Be2 Si2 Ta1 Y1 in P-3m1, neutral tantalum vacancy, 24 atoms per supercell, pure elements as reference by LAK (remark: doubtful: it includes the strain energy of another functional's geometry) => ΔE_f 2.81 eV
WMo3Se8 in P-6m2, neutral W-on-Mo antisite (site 1 of 2), 48-atom cell, from the pure elements by r²SCAN+D3(BJ)-ATM => ΔE_f 0.39 eV
C54 titanium disilicide in Fddd, neutral nitrogen at an interstitial site, +2.4% biaxial (001) strain, 36-atom supercell, Si-rich conditions by GGA-PBE => ΔE_f 0.75 eV
Ge1 N4 Si2 in P2₁/m, neutral nitrogen vacancy (site 2 of 4), 28 atoms per supercell, pure elements as reference by LDA => ΔE_f 5.07 eV